Compound & Symmetry & Case & Functional & Remark & Electron affinity [eV] & expt. \\
\hline
ZnGa2S4 & - & (101) film, about 9 Å thick (on the ordered crystal's own axes), with Te for the outermost S & HSE06@PBE & - & 3.57 & - \\
indium monotelluride & - & isolated sheet & AM05 & - & 3.59 & - \\
Al4P3Sb & R3m & (11-20) surface, 6.0 Å film & r2SCAN & - & 5.18 & - \\
SiO2 & Pna21 & (010) surface, 10.7 Å film & PBE & - & 4.34 & SiO2 (phase not stated): electron affinity 0.9 eV \\
chromium triiodide & - & isolated sheet & PBE & - & 4.50 & - \\
rutile GeO2 & P42/mnm & (100) surface, 4.4 Å film & LDA & - & 6.43 & - \\
ZrSiC2 & R3m & (11-20) surface plane, 4.9 Å thick film & HSE06 & - & 3.39 & - \\
ScInAlN3 & P3m1 & (11-20) surface plane, 9.4 Å thick film & PW91 & - & 3.99 & - \\
CsRbGeF6 & F-43m & (110) surface plane, 6.4 Å thick film & PBE & - & 2.04 & - \\
YScN2 & C2/m & (010) surface plane, 6.6 Å thick film & LDA & - & 2.14 & - \\
tin dioxide & - & (001)-cut slab, ca. 8 Å thick & PBE & - & 6.47 & - \\
ordered MoS1.5Se0.5 & P2_1/m & isolated sheet, thickness 1 layer & LDA & doubtful & 4.10 & - \\